* Co2FeGa (Fm-3m): r2SCAN meta-GGA elongation of the equilibrium shape 1, flatness of the equilibrium shape 1, mean surface energy of the equilibrium shape 2.313 J/m², formation energy of a 5 nm particle -0.046 eV per atom, sphericity of the equilibrium shape 0.96
* Sc2TiN3 (Immm): r2SCAN meta-GGA elongation of the equilibrium shape 1, flatness of the equilibrium shape 1.006, mean surface energy of the equilibrium shape 1.38 J/m², formation energy of a 5 nm particle -1.957 eV per atom, sphericity of the equilibrium shape 0.81
* Sc5Se8 (No. 12): r²SCAN+rVV10 (remark: with most of the surface rearranged) elongation of the equilibrium shape 1.03, flatness of the equilibrium shape 1.077, share of the equilibrium shape on its main form of face 20 %, mean surface energy of the equilibrium shape 0.59 J/m², formation energy of a 5 nm particle -1.709 eV per atom, sphericity of the equilibrium shape 0.95
* Ba6SrZr(BO3)6 (R-3): r2SCAN meta-GGA elongation of the equilibrium shape 1.17, flatness of the equilibrium shape 1, share of the equilibrium shape on its main form of face 47 %, mean surface energy of the equilibrium shape 0.81 J/m², formation energy of a 5 nm particle -3.007 eV per atom, sphericity of the equilibrium shape 0.924
* Cu2HgGeTe2S2 (No. 5): r²SCAN+rVV10 elongation of the equilibrium shape 1.01, flatness of the equilibrium shape 1.07, share of the equilibrium shape on its main form of face 23 %, mean surface energy of the equilibrium shape 0.493 J/m², formation energy of a 5 nm particle -0.137 eV per atom, sphericity of the equilibrium shape 0.95
* Sb2AsSe2 (No. 12): r²SCAN+rVV10 elongation of the equilibrium shape 1.15, flatness of the equilibrium shape 1.69, share of the equilibrium shape on its main form of face 40 %, mean surface energy of the equilibrium shape 0.42 J/m², formation energy of a 5 nm particle -0.104 eV per atom, sphericity of the equilibrium shape 0.871
* YZrN2 (No. 166): r2SCAN meta-GGA elongation of the equilibrium shape 1.01, flatness of the equilibrium shape 1, share of the equilibrium shape on its main form of face 100 %, mean surface energy of the equilibrium shape 1.354 J/m², formation energy of a 5 nm particle -1.809 eV per atom, sphericity of the equilibrium shape 0.81
* Ba3YO4 (No. 12): r2SCAN meta-GGA (remark: with most of the surface rearranged) elongation of the equilibrium shape 1.43, flatness of the equilibrium shape 1.366, share of the equilibrium shape on its main form of face 55 %, mean surface energy of the equilibrium shape 0.35 J/m², formation energy of a 5 nm particle -2.823 eV per atom, sphericity of the equilibrium shape 0.85
* Ti3SiC2 (No. 194): r2SCAN meta-GGA elongation of the equilibrium shape 1.37, flatness of the equilibrium shape 1, share of the equilibrium shape on its main form of face 46 %, mean surface energy of the equilibrium shape 2.38 J/m², formation energy of a 5 nm particle -0.697 eV per atom, sphericity of the equilibrium shape 0.93
* NaAc3Pt8 (No. 160): r2SCAN meta-GGA elongation of the equilibrium shape 1, flatness of the equilibrium shape 1.01, share of the equilibrium shape on its main form of face 33 %, mean surface energy of the equilibrium shape 1.22 J/m², formation energy of a 5 nm particle -0.807 eV per atom, sphericity of the equilibrium shape 0.98
* Cs2Mn3S4 (No. 72): r²SCAN+rVV10 elongation of the equilibrium shape 1.04, flatness of the equilibrium shape 1.412, share of the equilibrium shape on its main form of face 52 %, mean surface energy of the equilibrium shape 0.53 J/m², formation energy of a 5 nm particle -1.231 eV per atom, sphericity of the equilibrium shape 0.92
* zircon-type HfSiO4: r²SCAN+rVV10 elongation of the equilibrium shape 1.38, flatness of the equilibrium shape 1, share of the equilibrium shape on its main form of face 50 %, mean surface energy of the equilibrium shape 1.646 J/m², formation energy of a 5 nm particle -3.363 eV per atom, sphericity of the equilibrium shape 0.90
* LiAc2Ge3 (No. 69): r²SCAN+rVV10 elongation of the equilibrium shape 1.03, flatness of the equilibrium shape 1.04, mean surface energy of the equilibrium shape 1.03 J/m², formation energy of a 5 nm particle -0.588 eV per atom, sphericity of the equilibrium shape 0.95
* VSiO3 (C2/c): r2SCAN meta-GGA elongation of the equilibrium shape 1.34, flatness of the equilibrium shape 1.06, share of the equilibrium shape on its main form of face 33 %, mean surface energy of the equilibrium shape 1.36 J/m², formation energy of a 5 nm particle -2.587 eV per atom
* Na2AuSb2 (C2/m): r²SCAN+rVV10 elongation of the equilibrium shape 1.16, flatness of the equilibrium shape 1.127, share of the equilibrium shape on its main form of face 14 %, mean surface energy of the equilibrium shape 0.50 J/m², formation energy of a 5 nm particle -0.295 eV per atom, sphericity of the equilibrium shape 0.95
* Fe6Ga2B (No. 189): r2SCAN meta-GGA elongation of the equilibrium shape 1.131, flatness of the equilibrium shape 1, share of the equilibrium shape on its main form of face 41 %, mean surface energy of the equilibrium shape 1.97 J/m², formation energy of a 5 nm particle 0.037 eV per atom, sphericity of the equilibrium shape 0.95
* SrCuSn2 (Cmcm): r²SCAN+rVV10 elongation of the equilibrium shape 1.16, flatness of the equilibrium shape 1.108, mean surface energy of the equilibrium shape 0.82 J/m², formation energy of a 5 nm particle -0.329 eV per atom, sphericity of the equilibrium shape 0.94
* Sr2Pd6Sn (No. 12): r²SCAN+rVV10 elongation of the equilibrium shape 1.03, flatness of the equilibrium shape 1.03, share of the equilibrium shape on its main form of face 11 %, mean surface energy of the equilibrium shape 1.31 J/m², formation energy of a 5 nm particle -0.389 eV per atom, sphericity of the equilibrium shape 0.97
* RbNb6S8 (No. 147): r2SCAN meta-GGA elongation of the equilibrium shape 1.05, flatness of the equilibrium shape 1, share of the equilibrium shape on its main form of face 30 %, mean surface energy of the equilibrium shape 0.996 J/m², formation energy of a 5 nm particle -1.217 eV per atom, sphericity of the equilibrium shape 0.96
* Ba5Ru2O10 (No. 194): r2SCAN meta-GGA elongation of the equilibrium shape 1.155, flatness of the equilibrium shape 1, share of the equilibrium shape on its main form of face 74 %, mean surface energy of the equilibrium shape 0.68 J/m², formation energy of a 5 nm particle -2.257 eV per atom, sphericity of the equilibrium shape 0.91
* Cu3Sn3S8 (No. 166): r²SCAN+rVV10 elongation of the equilibrium shape 1, flatness of the equilibrium shape 1.32, share of the equilibrium shape on its main form of face 42 %, mean surface energy of the equilibrium shape 0.56 J/m², formation energy of a 5 nm particle -0.367 eV per atom, sphericity of the equilibrium shape 0.91
* La2Ag2Sn3 (No. 63): r²SCAN+rVV10 elongation of the equilibrium shape 1.06, flatness of the equilibrium shape 1.04, share of the equilibrium shape on its main form of face 30 %, mean surface energy of the equilibrium shape 1.03 J/m², formation energy of a 5 nm particle -0.464 eV per atom, sphericity of the equilibrium shape 0.96
* BaPt2O6 (No. 162): r²SCAN+rVV10 elongation of the equilibrium shape 1, flatness of the equilibrium shape 1.38, mean surface energy of the equilibrium shape 1.04 J/m², formation energy of a 5 nm particle -1.046 eV per atom, sphericity of the equilibrium shape 0.91
* Li3Ba3In (No. 63): r2SCAN meta-GGA elongation of the equilibrium shape 1.06, flatness of the equilibrium shape 1.037, share of the equilibrium shape on its main form of face 28 %, mean surface energy of the equilibrium shape 0.38 J/m², formation energy of a 5 nm particle -0.060 eV per atom, sphericity of the equilibrium shape 0.96